Computed values

We ran DD-PBE0 on HSE06 geometries on the complex formed by a N substitutional on O and a N substitutional on O in argutite (germanium oxide) (charge 0, spin 1, about C2h symmetry, nucleus: Ge with 5 O at 1.86 to 1.92 Å and 1 N at 1.91 Å, 1.91 Å from the atom with the most spin, mean of 4 alike) and found that its nuclear quadrupole coupling constant C_Q of ⁷³Ge is 33.0 MHz and its net spin within the atom's Voronoi cell is -0.006 electrons.
We ran PBEsol on HSE06 geometries on the complex formed by a N substitutional on O and a Ge substitutional on Al in corundum (aluminium oxide) (charge +1, spin 1/2, about C1 symmetry, nucleus: Ge with 1 N at 1.85 Å and 5 O at 1.85 to 1.99 Å, part of the defect, 1.85 Å from the atom with the most spin) and found that its nuclear quadrupole coupling constant C_Q of ⁷³Ge is 33.9 MHz and its net spin within the atom's Voronoi cell is -0.002 electrons.
When Ge on Zr's site next to Ge on Zr's site in monoclinic ZrO2 in P21/c (charge +1, spin 1/2, about Ci symmetry, nucleus: Ge with 5 O at 1.82 to 1.96 Å, part of the defect, 1.85 Å from the atom with the most spin, mean of 2 alike) is calculated with DD-PBE0 on HSE06 geometries (remark: the sign means little, as η is near 1), the nuclear quadrupole coupling constant C_Q of ⁷³Ge is 23.5 MHz.
We ran PBEsol on HSE06 geometries on Ge on La's site next to a vacancy of O in hexagonal La2O3 in P-3m1 (charge 0, spin 1/2, on the O site with 4 La at a mean 2.39 Å, about Cs symmetry, nucleus: Ge with 2 O at 1.91 Å, part of the defect and with the most spin) (remark: this charge is never the stable one) and found that its nuclear quadrupole coupling constant C_Q of ⁷³Ge is -21.0 MHz and its net spin within the atom's Voronoi cell is 0.469 electrons.
We ran PBEsol on HSE06 geometries on Ge on Al's site next to a vacancy of Al in wurtzite AlN in P63mc (charge +1, spin 3/2, about Cs symmetry, nucleus: Ge with 4 N at 1.81 to 1.89 Å, part of the defect, 3.75 Å from the atom with the most spin) and found that its nuclear quadrupole coupling constant C_Q of ⁷³Ge is 21.2 MHz and its net spin within the atom's Voronoi cell is 0.002 electrons.